Calculated properties

With HSE06, we obtain for Cu2ZnSiTe2Se2 (C2) a theoretical band gap of 1.47 eV.
With HSE06 with spin-orbit coupling, we obtain for CsAg2BiS3 (P21/c) a theoretical band gap of 1.25 eV.
With QSGW, we obtain for Na2GeO3 (sodium germanate) (Cmc21) a theoretical band gap of 8.20 eV.
With r2SCAN, we obtain for Zn2GeSiAs4 (I-4) a theoretical band gap of 0.99 eV.